DFT results

Formula & System & Functional & Remark & Result \\
\hline
elementary step SiH₄* → SiH₃* + H* on the Si termination of tetragonal MoSi₂(112) at 9.7 nm⁻² F precoverage & surface cell area 1.24 nm² & harmonic transition-state theory on rev-vdW-DF2 & this method missed its lab check on clean surfaces' barriers; the surface itself rearranges; the barrier may be too high, as the path starts above the reactants' lowest state; the layer rearranges into a higher form than its reference, and a lower one may exist; may include a further rebuilding of the surface & log10(k_1/s⁻¹), forward step, T = 200 °C 0.7; log10(k_1/s⁻¹), forward step, T = 300 °C 2.6; log10(k_1/s⁻¹), forward step, T = 400 °C 4.0; log10 of the reverse rate coefficient in s⁻¹ per surface site at 300 °C, for unit coverages of the reacting species 4.8 \\
Rh(acac)(CO)₂* → Rh(acac)(CO)* + CO* step on Rh(211) with 7.9 NH per 100 Å² preadsorbed & 1.78 nm² cell, acac: acetylacetonate & harmonic transition-state theory on RPBE//rev-vdW-DF2 & the barrier may be too high, as the path starts above the reactants' lowest state; the layer rearranges into a higher form than its reference, and a lower one may exist; may be too fast, as any rise to the separated fragments isn't counted & log10(k_1/s⁻¹), forward step, T = 200 °C 7.3; log10(k_1/s⁻¹), forward step, T = 300 °C 8.4; log10(k_1/s⁻¹), forward step, T = 400 °C 9.1; decadic logarithm of the reactive sticking coefficient at 300 °C in the absence of blocking by the layer -10.8 \\
dissociation of adsorbed Ti(CH₂)Cl₃ into adsorbed TiCl₃ and CH₂ on Si/Ti-terminated C54-TiSi₂(131) (axis setting a < b < c) & - & harmonic transition-state theory on optB88-vdW//rev-vdW-DF2 & the same calculation in rev-vdW-DF2 missed its lab check on barriers & log10(k_1/s⁻¹), forward step, T = 200 °C 6.9; log10(k_1/s⁻¹), forward step, T = 300 °C 7.9; log10(k_1/s⁻¹), forward step, T = 400 °C 8.6; log10 of the reverse rate coefficient in s⁻¹ per surface site at 300 °C, for unit coverages of the reacting species 1.8 \\
elementary step CH₃CH(CH₃)OH* → CH₃CH(CH₂)OH* + H* on O-covered Mo(110) with 10.7 preadsorbed O atoms per nm² & surface cell area 1.12 nm² & harmonic transition-state theory on RPBE//rev-vdW-DF2 & the layer has a lower arrangement that the search missed; the barrier may be too high, as the path starts above the reactants' lowest state; may be too fast, as any rise to the separated fragments isn't counted & log10(k_1/s⁻¹), forward step, T = 200 °C -6.7; log10(k_1/s⁻¹), forward step, T = 300 °C -3.5; log10(k_1/s⁻¹), forward step, T = 400 °C -1.2 \\
the reaction Ru(acac)2(CO)2* + H* → Ru(acac)(CO)2* + Hacac* on Ru(10-11) & Hacac: acetylacetone (enol), acac: acetylacetonate & harmonic transition-state theory on optB88-vdW//rev-vdW-DF2 & the same calculation in rev-vdW-DF2 missed its lab check on barriers; the path may rise further; the barrier may be far too high, as the path may not begin at the reactant's lowest pose; only an estimate, as no saddle converged & log10 of the forward rate constant in s⁻¹ at 200 °C, per site at unit coverages -3.6; log10 of the forward rate constant in s⁻¹ at 300 °C, per site at unit coverages -0.5; log10 of the forward rate constant in s⁻¹ at 400 °C, per site at unit coverages 1.7; log10 of the reverse rate coefficient in s⁻¹ per surface site at 300 °C, for unit coverages of the reacting species -3.9 \\
reaction Al(C2H5)(acac)* → Al(acac)* + C2H5* on Al/Ru-terminated RuAl(110) & acac: acetylacetonate & harmonic transition-state theory on r2SCAN+rVV10//rev-vdW-DF2 & the same calculation in rev-vdW-DF2 missed its lab check on barriers; the slab's lower magnetic state isn't used & log10(k_1/s⁻¹), forward step, T = 200 °C 7.7; log10(k_1/s⁻¹), forward step, T = 300 °C 9.0; log10(k_1/s⁻¹), forward step, T = 400 °C 9.9; log10 of the reverse rate coefficient in s⁻¹ per surface site at 300 °C, for unit coverages of the reacting species 9.8 \\
reaction Hf(CH3O)(MeCp)2N* + H* → Hf(MeCp)2N* + CH3OH* on Hf/N-terminated HfN(100) & - & harmonic transition-state theory on r2SCAN+rVV10//rev-vdW-DF2 & the same calculation in rev-vdW-DF2 missed its lab check on barriers; a much lower path may exist & log10 of the forward rate constant in s⁻¹ at 200 °C, per site at unit coverages -19.3; log10 of the forward rate constant in s⁻¹ at 300 °C, per site at unit coverages -13.7; log10 of the forward rate constant in s⁻¹ at 400 °C, per site at unit coverages -9.7 \\
the reaction CH3CH(CH3)OH* → CH3CH(CH2)OH* + H* on Ir(111) precovered with 1.9 (MeCp) per nm² & 1.61 nm² cell & harmonic transition-state theory on r2SCAN+rVV10//rev-vdW-DF2 & the same calculation in rev-vdW-DF2 missed its lab check on clean surfaces' barriers; may be too fast, as any rise to the separated fragments isn't counted & log10(k_1/s⁻¹), forward step, T = 200 °C 6.3; log10(k_1/s⁻¹), forward step, T = 300 °C 7.3; log10(k_1/s⁻¹), forward step, T = 400 °C 7.9 \\
bond scission of adsorbed AlH(CH₃) that gives AlH* and CH₃* on the Al-terminated (100) surface of NiAl & - & harmonic transition-state theory on RPBE//rev-vdW-DF2 & - & log10(k_1/s⁻¹), forward step, T = 200 °C 3.0; log10(k_1/s⁻¹), forward step, T = 300 °C 4.6; log10(k_1/s⁻¹), forward step, T = 400 °C 5.7; log10 of the reverse rate coefficient in s⁻¹ per surface site at 300 °C, for unit coverages of the reacting species 2.9 \\
the reaction Al(N(CH3)2)2F* → Al(N(CH3)2)F* + N(CH3)2* on Al-terminated Ni2Al3(10-11) & - & harmonic transition-state theory on RPBE//rev-vdW-DF2 & - & log10(k_1/s⁻¹), forward step, T = 200 °C 4.8; log10(k_1/s⁻¹), forward step, T = 300 °C 6.4; log10(k_1/s⁻¹), forward step, T = 400 °C 7.4; log10 of the reverse rate coefficient in s⁻¹ per surface site at 300 °C, for unit coverages of the reacting species 5.8; log10 of the probability of reaction per surface impingement from the gas at 300 °C 0.0 \\
the reaction CH3O* → HCHO* + H* on Al/Cu-terminated θ-CuAl2(101) & - & harmonic transition-state theory on optB88-vdW//rev-vdW-DF2 & the same calculation in rev-vdW-DF2 missed its lab check on barriers & log10(k_1/s⁻¹), forward step, T = 200 °C -5.0; log10(k_1/s⁻¹), forward step, T = 300 °C -2.0; log10(k_1/s⁻¹), forward step, T = 400 °C 0.1; log10 of the reverse rate coefficient in s⁻¹ per surface site at 300 °C, for unit coverages of the reacting species 3.9 \\
splitting of Co(CO)₃(NO)* into Co(CO)₂(NO)* + CO* on the mixed cobalt/silicon-terminated CoSi₂(110) surface & - & harmonic transition-state theory on rev-vdW-DF2 & this method missed its lab check on barriers; a bond is so stretched that an adsorbate may be little more than its pieces; a ligand is bound by another atom than usual; the barrier may be far too high, as the path may not begin at the reactant's lowest pose; it probably has a faster way to split; the saddle is mainly another motion than the bond's breaking & log10(k_1/s⁻¹), forward step, T = 200 °C 7.1; log10(k_1/s⁻¹), forward step, T = 300 °C 8.2; log10(k_1/s⁻¹), forward step, T = 400 °C 8.9 \\
dissociation of adsorbed SiH₃N(CH₃)₂ into adsorbed N(CH₃)₂ and SiH₃ on the Ni/Si-terminated NiSi(111) surface bearing 1.7 CH₂CHCH₂ per nm² & surface cell area 1.16 nm² & harmonic transition-state theory on r2SCAN+rVV10//rev-vdW-DF2 & the same calculation in rev-vdW-DF2 missed its lab check on clean surfaces' barriers; an adsorbed state may be short-lived; may be too fast, as any rise to the separated fragments isn't counted & log10(k_1/s⁻¹), forward step, T = 200 °C 11.0; log10(k_1/s⁻¹), forward step, T = 300 °C 11.3; log10(k_1/s⁻¹), forward step, T = 400 °C 11.6 \\